{"compound": "the reaction CH3CH2I* → C2H5* + I* on Mo(110) precovered with 2.7 CH2CHCH2 per nm²", "system": "1.12 nm² cell", "method": "rev-vdW-DF2", "remark": "not checked against measurements", "reaction energy (each species adsorbed separately) [eV]": -2.00}
{"compound": "the reaction NiCl2* → NiCl* + Cl* on Ni(111)", "method": "rev-vdW-DF2", "remark": "this method puts whole depositions too far uphill", "reaction energy (each species adsorbed separately) [eV]": 0.14}
{"compound": "elementary step CH2C(CH)CH* → CH2CCH* + CH* on RuAl(110) with mixed Al/Ru termination", "method": "r2SCAN+rVV10//rev-vdW-DF2", "remark": "not checked against measurements; the slab's lower magnetic state isn't used", "reaction energy (each species adsorbed separately) [eV]": -0.81}
{"compound": "HCOOH* → CHOH* + O* on Ru(10-15) with 2.4 nm⁻² of preadsorbed N,N'-dimethylacetamidinate", "system": "1.69 nm² cell, Me-amd: N,N'-dimethylacetamidinate", "method": "rev-vdW-DF2", "remark": "not checked against measurements", "reaction energy (each species adsorbed separately) [eV]": -0.76}
{"compound": "the reaction SiH2CH2CHCH2* → SiHCH2CHCH2* + H* on Ni/Si-terminated NiSi(010) (axes b < a < c)", "method": "optB88-vdW//rev-vdW-DF2", "remark": "not checked against measurements", "reaction energy (each species adsorbed separately) [eV]": -0.22}
{"compound": "H-H bond scission in adsorbed H2 to give 2 H* on Ir(211) precovered by 9.1 H nm⁻²", "system": "supercell area of 1.09 nm²", "method": "rev-vdW-DF2", "remark": "not checked against measurements", "reaction energy (each species adsorbed separately) [eV]": -0.81}
{"compound": "reaction cyclo[C(CH3)(CHC(CH3)(O))OSi]* → SiOC(CH3)(CHC(CH3)(O))* on Rh(100)", "method": "r2SCAN+rVV10//rev-vdW-DF2", "remark": "not checked against measurements", "reaction energy (each species adsorbed separately) [eV]": 0.58}
{"compound": "reaction C6H6* → cyclo[CCHCHCHCHCH]* + H* on Si/Ti-terminated Ti5Si3(0001)", "method": "rev-vdW-DF2", "remark": "not checked against measurements; the program warned about an electronic state", "reaction energy (each species adsorbed separately) [eV]": -0.83}
{"compound": "H-covered Ge(111) surface, apart from the reacting sites", "system": "reaction CH3* + H* → CH4(g) (recombinative desorption) at two neighbouring top atoms (Ge-CH3 and Sn-H), 1.25 nm² supercell", "method": "RPBE//r2SCAN+rVV10", "remark": "not checked against measurements", "reaction energy (to the separated products) [eV]": 0.13, "reaction energy (to the adsorbed products, before desorption) [eV]": 0.21, "desorption energy of the gaseous product [eV]": -0.07}
{"compound": "the reaction CH* → C* + H* on Al-terminated Ni2Al3(10-11)", "method": "optB88-vdW//rev-vdW-DF2", "remark": "not checked against measurements", "reaction energy (each species adsorbed separately) [eV]": 0.50}
{"compound": "iodine loss from adsorbed SiClI (SiClI* → SiCl* + I*) on the Si/Ti-terminated C54-TiSi2(131) slab with bulk axes a < b < c", "method": "optB88-vdW//rev-vdW-DF2", "remark": "not checked against measurements", "reaction energy (each species adsorbed separately) [eV]": -0.08}
{"compound": "Si(100)-(2×1), with one F on each dimer atom", "system": "etch step F(g) → F (on its neighbour Si), with the surface's Si-Si parted (the first reaction of F• near the Si-Si dimer bond of (*O)(*Si)(*SiF)SiF; O inserted in one of its back bonds), 1.18 nm² cell", "method": "r2SCAN+rVV10", "remark": "not checked against measurements; its electronic state is in doubt", "reaction energy (from the separated reactants to the product) [eV]": -3.69}
{"compound": "elementary reaction ZrBr4(ads) + AlH2(ads) → AlH2Br(ads) + ZrBr3(ads) on the Al-terminated (110) surface of ZrAl3 (D0_23)", "method": "RPBE//rev-vdW-DF2", "remark": "this method puts whole depositions too far uphill", "reaction energy (each species adsorbed separately) [eV]": 0.05}
{"compound": "amorphous MgSiO3", "system": "reaction Mg-O + HCl → Mg-Cl + H-O of one molecule with one Mg-O bond, at one 1.88 Å bond picked for a low product, with the attacked Mg bonded to 4 O, and the leaving O to 1 Si and 2 Mg at angles of 118° and 119° to the bond", "method": "r2SCAN on r2SCAN+rVV10 geometries", "remark": "the same calculation in r2SCAN+rVV10 missed its lab check on reaction energies; a learned potential made the glass; other bonds change too; the search is unsure in glasses with a metal; the molecule splits at another bond first; the attacked bond doesn't fully break", "reaction energy (from the free gas and the empty glass, negative if favourable) [eV]": -1.41}
{"compound": "Langmuir–Hinshelwood step H2* + Cl* → HCl* + H* on Cl-precovered (8.6 Cl per nm²) Al/Sc-terminated Al3Sc(111)", "system": "supercell area of 1.16 nm²", "method": "optB88-vdW//rev-vdW-DF2", "remark": "not checked against measurements", "reaction energy (each species adsorbed separately) [eV]": 0.88}
{"compound": "the reaction Al(N(CH3)2)(Me-amd)* → Al(Me-amd)* + N(CH3)2* on Al-terminated NiAl(100)", "system": "Me-amd: N,N'-dimethylacetamidinate", "method": "RPBE//rev-vdW-DF2", "remark": "this method puts whole depositions too far uphill", "reaction energy (each species adsorbed separately) [eV]": -0.31}